Crystal, Space group, Case, Method, Remark, Result
SrTaF7, P21/m, -, PET-MAD-S 1.6+D3(BJ) (machine-learned potential), -, atomic volume 13 Å^3/atom
Co3NiO8, "R-3m, No. 166", -, r2SCAN+rVV10, -, lattice parameter a 5.558 Å; unit-cell edge length c 13.03 Å; crystallographic density Dx 5.197 g/cm^3; avg. NN distance rNN 1.851 Å; mean interlayer d-spacing 4.342 Å
CuCdAlTe3, Cm, "Hg substituting for Cu, 1 in 6", DFT-HSE06, doubtful: it includes the strain energy of another functional's geometry, substitution energy 1.5 eV
L12 TiPt3, -, -, optB88-vdW, -, average DOS within approximately ±0.4 eV of the Fermi level 0.801 states/eV per atom
Cu8Pt3, "C2/m, No. 12", -, DFT-PBEsol, -, average DOS within approximately ±0.4 eV of the Fermi level 0.376 states/eV per atom
Cu3AsSe4, "P-43m, No. 215", "phosphorus at the selenium position (P_{Se}), with 25% phosphorus", r2SCAN+D4, -, average DOS within approximately ±0.4 eV of the Fermi level 0.434 states/eV per atom
ZrTi4Co, "P4/mmm, No. 123", "(110) face, 6.3 Å slab", DFT-HSE06, doubtful: it includes the strain energy of another functional's geometry, surface formation energy 1.8 J/m²
Li2UN2, "P-3m1, No. 164", "neutral uranium monovacancy (V_{U}), 30-atom cell, μi = μi(pure element)", DFT-HSE06, doubtful: it includes the strain energy of another functional's geometry, defect formation enthalpy ΔHf 2.5 eV
NbPt3, Pmmn, "(100) surface, 6.8 Å film", DFT-HSE06, doubtful: it includes the strain energy of another functional's geometry, surface formation energy 2.0 J/m²
Sc2MoO6, "P4_2/mnm, No. 136", -, WC, doubtful: it includes the strain energy of another functional's geometry, E_form -3.0 eV atom⁻¹
TiNb3CN3, "Pm-3m, No. 221", "neutral carbon monovacancy (V_{C}), 32-atom cell, μi = μi(pure element)", DFT-r2SCAN, doubtful, defect formation enthalpy ΔHf -0.1 eV
Ca2CrSbO6, "P2_1/c, No. 14", "(010) face, 8.3 Å slab", WC, -, total magnetic moment per atom 0.2 μ_B/atom